| Crystal | Symmetry | System | measured | Functional | Remark | Result |
|---|---|---|---|---|---|---|
| CoPd5 | P-62m | - | - | HSEsol | - | mean atomic volume 14.1 Å^3/atom |
| Al5Rh4Ru | #123 | - | - | r2SCAN | - | E_f -1.11 eV per atom |
| barium plumbate (BaPbO3) | #140 | on the lattice of BaZrO3 | - | HSE06 | - | ⟨dNN⟩ 2.233 angstrom; average of the 6 shortest interatomic distances from the Pb site 2.118 angstrom |
| AgAlSe2 | P3m1 | -1.5% biaxial strain in the (0001) plane | unstrained AgAlSe2 (chalcopyrite, I-42d): band gap = 2.55 eV | LDA | - | calculated minimum direct band gap 0.971 eV |
| MoNa2Br6 | #148 | -1.5% uniaxial strain along [11-20] | - | r²SCAN+rVV10 | - | mean atomic volume 28.2 Å^3/atom |
| Ga3InNAs3 | #8 | - | - | r2SCAN | - | E_f -0.23 eV per atom |
| TiCo7 | Fm-3m | - | - | BLYP | doubtful | mean atomic volume 11.8 Å^3/atom |
| Al4BNSb4 | R3m | - | - | mBEEF | - | calculated band gap 0.00 eV |
| GaIr2Mg | #123 | - | - | TM | - | mean density of states in a window of roughly ±0.2 eV centred on EF 0.266 states/eV per atom |
| AlCo2Si | #225 | - | - | HSE06 | - | mean atomic volume 10.8 Å^3/atom |
| AlVNb | #74 | - | - | HSE06 | - | mean density of states in a window of roughly ±0.4 eV centred on EF 0.598 states/eV per atom; highest Gamma-point phonon wavenumber of the calculated cell 521.5 1/cm |
| CdNa2Cl2Br2 | #139 | - | - | HSE06 | - | E_f -1.43 eV per atom |
| AlIn3SbAs3 | #25 | on the lattice of In3AlSbP3 | - | PBEsol | - | lowest zone-center optical phonon frequency (negative if imaginary) 34.31 1/cm |
| Bi5Sn2Ga2Zn2Sb | #5 | - | - | HSE06 | - | mean density of states in a window of roughly ±0.4 eV centred on EF 0.102 states/eV per atom; ZnGaSnSb3–ZnGaSnBi3 mixing energy (Imm2 endmembers as reference) -1.821 meV/atom |
| RuFrCl2F4 | #2 | - | - | HSE06 | not the ground state; doubtful: the cell and its end members may not have kept one structure | FrRuF6–FrRuCl6 mixing energy (R-3 endmembers as reference) 9.575 meV/atom |
| LT-PtTiGe | - | - | - | PET-OMAD-S (machine-learned potential) | - | mean atomic volume 17.3 Å^3/atom |
| HfMg2O4 | #227 | at 12 GPa | - | HSE06+BSE | - | real part of the complex refractive index at 589 nm with excitonic effects 1.933 |
| γ''-NbNi3 | I4/mmm | - | - | r2SCAN | - | mean density of states in a window of roughly ±0.4 eV centred on EF 0.489 states/eV per atom |
| GaMoSb | #107 | - | - | r²SCAN+SOC | - | mean atomic volume 17.2 Å^3/atom |
| Cd5S3Te2 | I-4m2 | - | - | PET-MAD-S 1.6 (machine-learned potential) | - | E_f -0.70 eV per atom |
| Mg3Ba3SbAs2H3 | #146 | - | - | TM | - | mean atomic volume 22.7 Å^3/atom |
| dititanium nitride (Ti2N) | #164 | +1.2% shear strain between [11-20] and [1-100] | - | MACE-MPA-0 (machine-learned potential) | - | E_strained − E_unstrained 0.751 meV/atom; shear stress τ 1.621 GPa |
| Er2CaS3 | #164 | - | - | r2SCAN | - | mean atomic volume 22.0 Å^3/atom |
| Rb4TeSeS4 | #8 | - | - | PBEsol | doubtful | εs 9.6 |